Calculated properties

| Crystal | Space group | System | Method | Remark | Result |
|---|---|---|---|---|---|
| monoclinic Ag₂SnTe₃ | Cc, #9 | - | MACE-MPA-0 (machine-learned potential) | - | enthalpy of formation -0.2 eV per atom |
| monoclinic V₂O₃ | C2/m, #12 | - | DFT-r2SCAN | - | density of states within about 0.4 eV of the Fermi energy 0.582 states/eV per atom |
| Au3Ag2In2 | P-1 | (001) surface, 13.2 Å film | MS-B86bl | doubtful | density of states within about 0.2 eV of the Fermi energy 0.311 states/eV per atom |
| hexagonal LiAgC₂ | P6̄m2, #187 | (112̄0) slab, 7.5 Å thick film | optB88-vdW | - | electron affinity (EA) 5.7 eV |
| fergusonite YTaO₄ | C2/c, #15 | Ba incorporated on the Y sublattice, 1 out of 4 | PBEsol+SOC | - | total magnetic moment per cell 0.996 Bohr magnetons; largest local magnetic moment (spin contribution) 0.343 Bohr magnetons; magnitude of the largest atomic orbital magnetic moment 0.005 Bohr magnetons |
| Ti4SnN2O | P-6m2 | - | DFT-HSE06 | doubtful: it includes the strain energy of another functional's geometry | enthalpy of formation -1.6 eV per atom |
| monoclinic InAl₅N₅P | Cm, #8 | neutral N vacancy (site 4 of 5), relative to the pure elements, supercell of 36 atoms | PET-OMat-S (machine-learned potential) | - | formation enthalpy 2.2 eV |
| CdCl₂ | - | neutral Cd vacancy in a sheet, 36-atom cell, Cl-rich growth conditions | PET-OMat-S (machine-learned potential) | - | formation enthalpy 1.3 eV |
| monoclinic La₆CN₂O₃ | C2/m, #12 | neutral native La interstitial, 36-site supercell | r2SCAN+D3(BJ) | - | density of states within about 0.4 eV of the Fermi energy 0.315 states/eV per atom |
| monoclinic Na₂ScSbSe₄ | P2/m, #10 | - | DFT-r2SCAN | - | polycrystalline shear modulus in the Voigt-Reuss-Hill approximation 28.32 GPa; aggregate Young's modulus Y (VRH) 69.89 GPa; νH 0.234; longitudinal wave velocity of the polycrystalline aggregate 4.262 km/s; polycrystalline transverse sound velocity 2.512 km/s; Debye temperature ΘD from the average sound velocity 285.6 K |
| BaMg2As2 | I4/mmm | - | DFT-PBEsol | - | calculated E_gap 0.4 eV |
| monoclinic RuCo₂Ni₂ | C2/m, #12 | (1 0 0) slab, 10.8 Å thick film | DFT-HSE06 | doubtful: the cells may be in different spin or electronic states, so their differences needn't come from the stated change | density of states within about 0.2 eV of the Fermi energy 0.327 states/eV per atom; DOS spin polarization near EF -23.73 %; largest local magnetic moment (spin contribution) 2.263 Bohr magnetons |
| monoclinic La₃Al₄Ge₂ | C2/m, #12 | Zn incorporated on the Ge sublattice, 1 out of 6 | DFT-r2SCAN | - | density of states within about 0.4 eV of the Fermi energy 0.420 states/eV per atom |
| tetragonal CuCd₆InO₈ | P4̄2m, #111 | neutral Cd vacancy (site 3 of 3), relative to the pure elements, supercell of 32 atoms | BLYP | doubtful: it includes the strain energy of another functional's geometry | formation enthalpy 2.5 eV |
| K2HgTe2 | Ibam | Bi substituting for Te, 1 in 12 | optPBE-vdW | doubtful: it includes the strain energy of another functional's geometry | substitution energy E_sub 1.6 eV |
| monoclinic Rh₃GeBi₂ | Cm, #8 | Cd incorporated on the Bi sublattice, 1 out of 12 | DFT-r2SCAN | - | density of states within about 0.4 eV of the Fermi energy 0.496 states/eV per atom |
| ZrSe2Cl2 | C2/m | sheet, 1 layer | DFT (LDA) | - | IP 6.1 eV |
| cubic DyAu₂In | Fm3̄m, #225 | (1 1 0) slab, 4.9 Å thick film | DFT-r2SCAN | doubtful: it includes the strain energy of another functional's geometry | surface energy σ 0.7 J m-2 |
| IrGa4Al | I4/mcm | - | rev-vdW-DF2 | doubtful: it includes the strain energy of another functional's geometry | enthalpy of formation -0.3 eV per atom |
| tetragonal La₂ZrRuAs₂O₂ | P4̄m2, #115 | - | MACE-MPA-0 (machine-learned potential) | - | atomic volume 19 Å³ per atom |
| MgMnHfSe4 | Imma | - | DFT-PBEsol | doubtful: the average over energy may be far from the value at the Fermi level itself, and can even change the other way | density of states within about 0.4 eV of the Fermi energy 0.204 states/eV per atom |
| orthorhombic HfCoAl₂ | Cmcm, #63 | (0 0 1) slab, 16.5 Å thick film | DFT (LDA) | - | density of states within about 0.2 eV of the Fermi energy 0.487 states/eV per atom |
| La₂GeI₂ | - | Br incorporated on the I sublattice in a sheet, 1 out of 14 | DFT-PBEsol | doubtful: the result may have an error that comes from the set-up or the analysis | electron affinity (EA) 4.5 eV |
| triclinic InGa₃Al₂As₆ | P1, #1 | neutral Al vacancy, relative to the pure elements, supercell of 36 atoms | DFT-HSE06 | doubtful: it includes the strain energy of another functional's geometry | formation enthalpy 4.9 eV |
| EuTiO₃Cl | - | (100) film, thickness ~9 Å, Se replacing the outermost O atoms | HSE12 | - | largest local magnetic moment (spin contribution) 6.014 Bohr magnetons |
| trigonal CaIr₂O₆ | P3̄1m, #162 | (101̄1) slab, 9.9 Å thick film | r2SCAN+D3(BJ)-ATM | doubtful | net magnetic moment μ 0.1 Bohr magnetons per atom |
| trigonal In₄GaAlSb₆ | P3m1, #156 | - | DFT-r2SCAN | - | cell length a 4.543 Å; unit cell dimension c 22.27 Å |
| tetragonal ScRuGa₅ | P4/mmm, #123 | neutral Ga antisite on the Sc site, 28-site supercell | DFT-r2SCAN | - | density of states within about 0.4 eV of the Fermi energy 0.403 states/eV per atom |
| orthorhombic Nb₆Mo₅Cu | Immm, #71 | (0 0 1) slab, 6.7 Å thick film | r2SCAN+SOC | doubtful: it includes the strain energy of another functional's geometry | surface energy σ 2.9 J m-2 |
| tetragonal KRh₂P₂ | I4/mmm, #139 | - | DFT-r2SCAN | - | density of states within about 0.2 eV of the Fermi energy 0.293 states/eV per atom |
| monoclinic CuCdAlS₃ | Cm, #8 | (0 1 0) slab, 5.7 Å thick film | HISS | - | calculated E_gap 2.7 eV |
| Au2Ag4In3Sn | Amm2 | - | PET-OMat-S (machine-learned potential) | - | Γ-point frequency of the computational cell's topmost phonon branch 147.8 cm-1 |